{"compound": "Si5C4Ge", "space_group": "R3m", "method": "r²SCAN", "remark": "doubtful: it includes the strain energy of another functional's geometry", "E_f [eV/atom]": -0.04}
{"compound": "eta2-AlCu", "method": "r²SCAN", "E_f [eV/atom]": -0.24, "lab value": "formation enthalpy -9.8 kcal/mol (298 K)"}
{"compound": "Dion–Jacobson CsCa2Nb3O10", "space_group": "P4/mmm", "method": "MACE-MPA-0 (machine-learned potential)", "E_f [eV/atom]": -2.85}
{"compound": "α-GaPO4", "space_group": "P3121", "method": "BLYP", "remark": "doubtful: it includes the strain energy of another functional's geometry", "E_f [eV/atom]": -2.13, "lab value": "formation enthalpy -1413 kJ/mol (trigonal)"}